| Formula | Symmetry | Theory | Remark | Result |
|---|---|---|---|---|
| orthorhombic BSF | Amm2, no. 38 | HSE06+D3 | doubtful: two programs disagree under rVV10 | b lattice parameter 6.668 Å; c-axis lattice parameter 5.569 Å |
| orthorhombic CuC4N3 | Ima2, no. 46 | HSE06+D3 | doubtful: two programs disagree under rVV10 | b lattice parameter 10.76 Å |